Simulation summary

When BaSrCa2Zn (space group P4/mmm) is calculated with r²SCAN, the absorption of a small sphere in water (400 to 700 nm) is 54 μm²/μm³ and the absorption of a small sphere in water (700 to 1350 nm) is 8.9 μm²/μm³.
When Y2Zn (space group Pnma) is calculated with r²SCAN, the absorption of a small sphere in water (400 to 700 nm) is 19 μm²/μm³ and the absorption of a small sphere in water (700 to 1350 nm) is 4.9 μm²/μm³.